La2AgSi [Pmmm, No. 47]
functional: MACE-MPA-0 (machine-learned potential)
remark: doubtful: it relaxed to a cell whose proportions differ from the given one's by over 8%
lowest optical phonon at the zone centre (negative if imaginary): 51.05 cm⁻¹

AgSeO3 [P21/m], on the lattice of AgTeO3
functional: HSE06
lowest optical phonon at the zone centre (negative if imaginary): -346.9 cm⁻¹

LaRh2Zn4 [I4/mmm]
functional: HSE06
lowest optical phonon at the zone centre (negative if imaginary): 74.66 cm⁻¹

YCuInAl4 [P4/mmm, No. 123]
functional: PBEsol
lowest optical phonon at the zone centre (negative if imaginary): 91.40 cm⁻¹
resistivity from phonons at 300 K (in the basal plane): 15.60 μΩ cm
resistivity from phonons at 300 K (along c): 24.46 μΩ cm
electron-phonon coupling constant λ: 0.422
electrons' mean free path at 300 K: 8.187 nm

Be2CdZn2Te5 [I-4m2, No. 119]
functional: r2SCAN
lowest optical phonon at the zone centre (negative if imaginary): 34.36 cm⁻¹
mean electronic relative permittivity: 7.439
long-wavelength refractive index (mean over directions): 2.728

TaNi [P4/nmm, No. 129], (001) biaxial strain, ε = -0.75%
functional: PET-MAD-S 1.6 (machine-learned potential)
lowest optical phonon at the zone centre (negative if imaginary): 135.6 cm⁻¹

Ca3PbS4 [P4/mmm, No. 123]
functional: PBEsol
lowest optical phonon at the zone centre (negative if imaginary): 52.35 cm⁻¹

Zn2BiSbO6 [R-3, No. 148]
functional: SevenNet-0 (machine-learned potential)
lowest optical phonon at the zone centre (negative if imaginary): 22.34 cm⁻¹

ordered Ba0.25Sr0.75Sn0.25Ge0.75 [Pmm2, No. 25]
functional: PBEsol
lowest optical phonon at the zone centre (negative if imaginary): 39.46 cm⁻¹

K2RbScI6 [R3, No. 146]
functional: r2SCAN
lowest optical phonon at the zone centre (negative if imaginary): 29.24 cm⁻¹

NaLi2BiBr6 [R-3]
functional: PBEsol
lowest optical phonon at the zone centre (negative if imaginary): 48.46 cm⁻¹
mean electronic relative permittivity: 3.819
long-wavelength refractive index (mean over directions): 1.954
birefringence (extraordinary less ordinary index): -0.227

ordered CdGeAs0.5PSb0.5 [C2, No. 5], in the Cd2Sn2AsP2Sb lattice
functional: PET-OMat-S (machine-learned potential)
lowest optical phonon at the zone centre (negative if imaginary): 50.90 cm⁻¹